HP-bismuth oxide was studied in r2SCAN meta-GGA, where its first-neighbor distance r(Bi–O) equals 2.12 Å. Within r2SCAN meta-GGA, CsSbO2 (space group C2/c) is found to have a first-neighbor distance r(Sb–O) of 1.97 Å and a first-neighbor distance r(Cs–O) of 3.00 Å. SrTi4O8 (space group P-1) was studied in r2SCAN+U, where its first-neighbor distance r(Ti–O) equals 1.88 Å and its first-neighbor distance r(Sr–O) equals 2.54 Å. Within r2SCAN meta-GGA, tetragonal dimolybdenum nitride is found to have a first-neighbor distance r(Mo–N) of 2.09 Å. Within r2SCAN meta-GGA, B31 manganese phosphide is found to have a first-neighbor distance r(Mn–P) of 2.28 Å. Within r2SCAN+U, Ag2MgMnO4 (space group P2/m) is found to have a first-neighbor distance r(Mn–O) of 1.89 Å, a first-neighbor distance r(Mg–O) of 2.04 Å and a first-neighbor distance r(Ag–O) of 2.08 Å. Within r2SCAN meta-GGA, La2CuP2O (space group C2/m) is found to have a nearest-neighbour P–P distance of 2.22 Å, a first-neighbor distance r(Cu–P) of 2.31 Å and a first-neighbor distance r(La–O) of 2.37 Å. Within r2SCAN meta-GGA, Sr2ScRuO6 (space group Fm-3m) is found to have a first-neighbor distance r(Ru–O) of 1.93 Å, a first-neighbor distance r(Sc–O) of 2.06 Å and a first-neighbor distance r(Sr–O) of 2.82 Å. Within r2SCAN meta-GGA, Sr2IrO4 (space group I41/acd) is found to have a first-neighbor distance r(Ir–O) of 1.98 Å and a first-neighbor distance r(Sr–O) of 2.46 Å. ZnSiAsP (space group Cc) was studied in r2SCAN meta-GGA, where its first-neighbor distance r(Si–P) equals 2.26 Å, its first-neighbor distance r(Si–As) equals 2.35 Å and its first-neighbor distance r(Zn–P) equals 2.36 Å. Within r2SCAN+U, BaV₈O₁₆ (space group P1̄, No. 2) is found to have a first-neighbor distance r(V–O) of 1.81 Å and a first-neighbor distance r(Ba–O) of 2.85 Å. Within r2SCAN meta-GGA, yttrium niobate (space group P2/c, No. 13) is found to have a first-neighbor distance r(Nb–O) of 1.86 Å and a first-neighbor distance r(Y–O) of 2.31 Å. Lu₂O₂(O₂) (space group C2/m, No. 12) was studied in r2SCAN meta-GGA, where its nearest-neighbour O–O distance equals 1.47 Å and its first-neighbor distance r(Lu–O) equals 2.20 Å. layered antiperovskite Na₄OI₂ was studied in r2SCAN meta-GGA, where its first-neighbor distance r(Na–O) equals 2.26 Å and its first-neighbor distance r(Na–I) equals 3.28 Å. Within r2SCAN+rVV10, BiCdO₂Cl (space group P2₁/m, No. 11) is found to have a first-neighbor distance r(Bi–O) of 2.10 Å, a first-neighbor distance r(Cd–O) of 2.26 Å and a first-neighbor distance r(Cd–Cl) of 2.54 Å. Cs₂Sr₂(CO₃)₃ (space group I2₁3, No. 199) was studied in r2SCAN meta-GGA, where its first-neighbor distance r(C–O) equals 1.29 Å, its first-neighbor distance r(Sr–O) equals 2.57 Å and its first-neighbor distance r(Cs–O) equals 3.02 Å. GaCr(BO₃)₂ (space group R3̄, No. 148) was studied in r2SCAN+U, where its first-neighbor distance r(B–O) equals 1.38 Å, its first-neighbor distance r(Ga–O) equals 1.99 Å and its first-neighbor distance r(Cr–O) equals 2.01 Å. MnGa₄O₈ (space group C2/m, No. 12) was studied in r2SCAN+U, where its first-neighbor distance r(Ga–O) equals 1.82 Å and its first-neighbor distance r(Mn–O) equals 1.86 Å. phoenicochroite (basic lead chromate) was studied in r2SCAN meta-GGA, where its first-neighbor distance r(Cr–O) equals 1.64 Å and its first-neighbor distance r(Pb–O) equals 2.29 Å. Na₂Si₂S₅ (space group Cmcm, No. 63) was studied in r2SCAN meta-GGA, where its first-neighbor distance r(Si–S) equals 2.05 Å and its first-neighbor distance r(Na–S) equals 2.85 Å. Within r2SCAN meta-GGA, NaPt₃O₄ (space group Pm3̄n, No. 223) is found to have a first-neighbor distance r(Pt–O) of 2.02 Å and a first-neighbor distance r(Na–O) of 2.47 Å. NaCa4(BO3)3 (space group Ama2) was studied in r2SCAN meta-GGA, where its first-neighbor distance r(B–O) equals 1.36 Å, its first-neighbor distance r(Ca–O) equals 2.33 Å and its first-neighbor distance r(Na–O) equals 2.42 Å. BiTeI (space group P3m1) was studied in r2SCAN+rVV10, where its first-neighbor distance r(Bi–Te) equals 3.04 Å and its first-neighbor distance r(Bi–I) equals 3.28 Å. RbAu(SeO₄)₂ (space group C2/m, No. 12) was studied in r2SCAN meta-GGA, where its first-neighbor distance r(Se–O) equals 1.61 Å, its first-neighbor distance r(Au–O) equals 2.00 Å and its first-neighbor distance r(Rb–O) equals 2.89 Å. Within r2SCAN meta-GGA, SmSF (space group P4/nmm, No. 129) is found to have a first-neighbor distance r(Sm–F) of 2.49 Å and a first-neighbor distance r(Sm–S) of 2.87 Å. SmCrS₃ (space group Pnma, No. 62) was studied in r2SCAN meta-GGA, where its first-neighbor distance r(Cr–S) equals 2.37 Å and its first-neighbor distance r(Sm–S) equals 2.91 Å. MgSn₂O₅ (space group Cmcm, No. 63) was studied in r2SCAN meta-GGA, where its first-neighbor distance r(Mg–O) equals 1.97 Å and its first-neighbor distance r(Sn–O) equals 1.99 Å. Within r2SCAN meta-GGA, Ti3Si (space group P42/n) is found to have a first-neighbor distance r(Ti–Si) of 2.55 Å. Within r2SCAN meta-GGA, Zn₂TeS (space group Cm, No. 8) is found to have a first-neighbor distance r(Zn–S) of 2.33 Å and a first-neighbor distance r(Zn–Te) of 2.60 Å. Within r2SCAN+rVV10, RbNa2SmI6 (space group R3) is found to have a first-neighbor distance r(Sm–I) of 3.09 Å, a first-neighbor distance r(Na–I) of 3.13 Å and a first-neighbor distance r(Rb–I) of 3.51 Å. barium hexafluoroplumbate (space group R3̄m, No. 166) was studied in r2SCAN meta-GGA, where its first-neighbor distance r(Pb–F) equals 2.07 Å and its first-neighbor distance r(Ba–F) equals 2.79 Å. Within r2SCAN meta-GGA, NH₄ZnBP₂O₈ (space group P1̄, No. 2) is found to have a first-neighbor distance r(N–H) of 1.02 Å, a first-neighbor distance r(B–O) of 1.46 Å, a first-neighbor distance r(P–O) of 1.51 Å and a first-neighbor distance r(Zn–O) of 1.93 Å.